DFT results

When Ge in place of one Ti atom 0.4 Å below the Si/Ti-terminated TiSi(210) surface (axes b < c < a) is calculated with rev-vdW-DF2 (remark: this method missed its lab check on pure metals), the substitution energy (Ge taken from solid Ge, Ti returned to solid Ti) is 1.97 eV and the segregation energy (from the like site 5.1 Å deep, negative if this site is favored) is -2.10 eV.
We ran RPBE on rescaled rev-vdW-DF2 geometries on Ir substituted for one N atom 2.1 Å below the TiN(100) surface (relaxed Ir position: off-site) (remark: the same calculation in rev-vdW-DF2 missed its lab check on pure metals) and found that its substitution energy (Ir taken from solid Ir, N returned to gaseous NH3 minus 3/2 H2) is 5.68 eV and its segregation energy (from the like site 4.3 Å deep, negative if this site is favored) is -0.55 eV.
We ran BEEF-vdW on rescaled rev-vdW-DF2 geometries on Pd in place of one Ti atom 1.0 Å below the Si-terminated C49-TiSi2(021) surface (axes a < c < b) (remark: the same calculation in rev-vdW-DF2 missed its lab check on pure metals; the real surface would probably be partly covered by its own adatoms) and found that its substitution energy (Pd taken from solid Pd, Ti returned to solid Ti) is 1.15 eV and its segregation energy (from the like site 4.5 Å deep, negative if this site is favored) is -1.39 eV.
We ran r2SCAN+rVV10 on rescaled rev-vdW-DF2 geometries on Mg in place of one Si atom 5.1 Å below the Si/Ti-terminated Ti5Si3(0001) surface (remark: the same calculation in rev-vdW-DF2 missed its lab check on pure metals; the slab may have a lower magnetic state; run without spin, though it may be magnetic) and found that its substitution energy (Mg taken from solid Mg, Si returned to solid Si) is 3.55 eV.
We ran r2SCAN+rVV10 on rescaled rev-vdW-DF2 geometries on Sc in place of one Ni atom 2.0 Å below the ferromagnetic Ni(111) surface (remark: the same calculation in rev-vdW-DF2 missed its lab check on pure metals) and found that its substitution energy (Sc taken from solid Sc, Ni returned to ferromagnetic solid Ni) is -0.84 eV and its segregation energy (from the like site 4.0 Å deep, negative if this site is favored) is -0.25 eV.
We ran r2SCAN+rVV10 on rescaled rev-vdW-DF2 geometries on Nb in place of one Ru atom 0.3 Å below the Ru(10-11) surface (remark: the same calculation in rev-vdW-DF2 missed its lab check on pure metals) and found that its substitution energy (Nb taken from solid Nb, Ru returned to solid Ru) is -0.83 eV and its segregation energy (from the like site 4.4 Å deep, negative if this site is favored) is -0.19 eV.
When In in place of one Mo atom 4.6 Å below the Mo/Si-terminated tetragonal MoSi2(110) surface is calculated with r2SCAN+rVV10 on rescaled rev-vdW-DF2 geometries (remark: the same calculation in rev-vdW-DF2 missed its lab check on pure metals), the substitution energy (In taken from gaseous InH3 minus 3/2 H2, Mo returned to solid Mo) is 3.36 eV.